B4 ZnO, pair made of H at an interstitial site and Ag on the Zn site / DFT (r2SCAN) / binding energy (positive if they attract) (Ag_Zn(0) + H_i(+1) → Ag_Zn–H_i(+1)) 0.66 eV / binding energy (positive if they attract) (Ag_Zn(-1) + H_i(+1) → Ag_Zn–H_i(0)) 1.18 eV